Simulation summary

PZn<sub>4</sub> (space group Pm-3m, cubic) | PET-OMAD-S (machine-learned potential) | E<sub>f</sub> 0.44 eV per atom
AlPd<sub>5</sub> (space group Cmmm, orthorhombic) | DFT-PBEsol | bulk modulus B 196 GPa
Cs2GaH4F (space group P4/mmm) | HSE06+BSE | binding energy E<sub>bind</sub> of the lowest momentum-direct exciton 0.833 eV
CNiO<sub>5</sub> (space group P1, triclinic), all spins aligned parallel | rVV10 | net magnetization 0.29 μB per atom
Al<sub>3</sub>Ta<sub>2</sub>Ti<sub>2</sub> (space group R-3m, rhombohedral) | PET-OMat-S (machine-learned potential) (remark: without LO-TO splitting) | maximum zone-center phonon frequency (no LO-TO splitting) 313 cm⁻¹
Th2ZrO6 (space group P-3m1) | MACE-MPA-0 (machine-learned potential) | E<sub>f</sub> -3.82 eV per atom
Cu<sub>2</sub>FePt<sub>3</sub> (space group P4/mmm, tetragonal) | HSE12s | net magnetization 0.73 μB per atom
Br<sub>6</sub>ClCu<sub>3</sub>I<sub>2</sub> (space group C2/m, monoclinic) | DFT (LDA) (remark: doubtful: it includes the strain energy of another functional's geometry) | E<sub>f</sub> -0.42 eV per atom